First-principles data

We ran rSCAN on a (100)-oriented LaCu$_{2}$Si$_{2}$ surface (I4/mmm, No. 139) (4.1 Å thick film) and found that its N(E) within ~0.2 eV of E$_{F}$ is 0.367 states/eV per atom. When a (11$\bar{2}$0)-oriented FeCoSi$_{4}$ surface (R$\bar{3}$m, No. 166) (5.7 Å thick film) is calculated with r²SCAN (remark: doubtful), the N(E) within ~0.2 eV of E$_{F}$ is 0.470 states/eV per atom.